{"formula": "tantalum tungsten tin sulfide (TaW2SnS8)", "case": "neutral missing sulfur atom (next to 2 Sn and 1 W) in a sheet, 36-atom simulation cell", "xc": "DFT (PBEsol)", "remark": "doubtful", "work function [eV]": 5.5}
{"formula": "ordered Si1.5Ge0.5C (1 0 0)", "sg": "Pmn21", "case": "t_film = 4.7 Å", "xc": "DFT (PBEsol)", "work function [eV]": 4.8}
{"formula": "PtPdTe4", "sg": "C2/m", "case": "(110) surface, 11.9 Å film", "xc": "HISS", "work function [eV]": 5.0}
{"formula": "scandium nickel gallium germanide (Sc3NiGa3Ge2)", "sg": "P-62m", "case": "(10-10) surface, t_film = 5.7 Å", "xc": "hybrid DFT (HSE06)", "remark": "doubtful", "work function [eV]": 3.8}
{"formula": "CaBe2Ge2-type Pd2Sb2Sr (1 0 0)", "case": "t_film = 6.9 Å", "xc": "r2SCAN+SOC", "work function [eV]": 4.0}
{"formula": "Fe-Sn compound FeSn4", "sg": "P4/mcc", "case": "(1 0 1) surface, t_film = 8.5 Å", "xc": "DFT (PBEsol)", "work function [eV]": 4.2}
{"formula": "Sc-Cu-Sn compound Sc2Cu2Sn", "sg": "Cmmm", "case": "(1 1 0) surface, t_film = 15.8 Å", "xc": "hybrid DFT (HSE06)", "work function [eV]": 3.3}
{"formula": "Heusler CuRh2Sn (1 1 0)", "case": "t_film = 6.5 Å", "xc": "hybrid DFT (HSE06)", "work function [eV]": 4.8}